{"formula": "monoclinic HfO₂", "case": "copper interstitial defect neighboring scandium at the hafnium position, charge +1, spin 1/2, about C1 symmetry, nucleus: O with 1 Cu at 1.90 Å, 2 Hf at 2.10 to 2.17 Å and 1 Sc at 2.22 Å, 1.9 Å from the atom with the most spin", "xc": "HSE", "isotropic ¹⁷O hyperfine coupling a [MHz]": -33.5, "axial ¹⁷O hyperfine coupling b (A∥ = a + 2b) [MHz]": -16.4, "quadrupole coupling eQVzz/h of ¹⁷O [MHz]": -3.40, "field-gradient asymmetry η": 0.21, "net spin on the atom (in its Voronoi cell) [electrons]": 0.091, "net s spin on the atom (in its PAW sphere) [electrons]": 0.004}
{"formula": "monoclinic ZrO₂", "sg": "P2₁/c", "case": "lanthanum at the zirconium position neighboring lanthanum at the zirconium position, charge -1, spin 1/2, about C1 symmetry, nucleus: O with 3 Zr at 2.06 to 2.15 Å, 2.56 Å from the atom with the most spin", "xc": "r2SCAN on HSE06 geometries", "remark": "this charge is never the stable one; in a test radical the isotropic part was over 25% off the all-electron value", "isotropic ¹⁷O hyperfine coupling a [MHz]": -17.2, "axial ¹⁷O hyperfine coupling b (A∥ = a + 2b) [MHz]": -13.6}
{"formula": "corundum (Al₂O₃)", "case": "yttrium at the aluminum position neighboring yttrium at the aluminum position, charge +2, spin 1, about C1 symmetry, nucleus: O with 3 Al at 1.87 to 2.02 Å, with the most spin", "xc": "HSE", "isotropic ¹⁷O hyperfine coupling a [MHz]": -22.5, "axial ¹⁷O hyperfine coupling b (A∥ = a + 2b) [MHz]": -54.7, "quadrupole coupling eQVzz/h of ¹⁷O [MHz]": -11.7, "field-gradient asymmetry η": 0.27, "net spin on the atom (in its Voronoi cell) [electrons]": 0.684, "net s spin on the atom (in its PAW sphere) [electrons]": 0.011}
{"formula": "HfZrO4", "sg": "Pc", "case": "F on O's site next to Mg on Hf's site, polar orthorhombic phase, Hf and Zr in alternate (001) planes, charge 0, spin 1/2, on the O site with 1 Hf and 2 Zr at a mean 2.11 Å, about C1 symmetry, nucleus: O with 1 Hf at 2.00 Å, 1 Zr at 2.10 Å and 1 Mg at 2.16 Å, 2.63 Å from the atom with the most spin", "xc": "PBEsol on HSE06 geometries", "remark": "this charge is never the stable one", "isotropic ¹⁷O hyperfine coupling a [MHz]": -9.17, "axial ¹⁷O hyperfine coupling b (A∥ = a + 2b) [MHz]": -18.0, "quadrupole coupling eQVzz/h of ¹⁷O [MHz]": 0.00, "net spin on the atom (in its Voronoi cell) [electrons]": 0.116}